First-principles data

According to PBEsol, intermetallic PdAg in P-6m2, hexagonal has a phonon-limited resistivity at 300 K of 3.3 μΩ cm.
According to PBEsol, TiW<sub>2</sub>NbC<sub>2</sub> (titanium tungsten niobium carbide) in Pm, monoclinic (with the lattice vectors of TiTa<sub>2</sub>NbC<sub>2</sub>) has a phonon-limited resistivity at 300 K of 21.8 μΩ cm.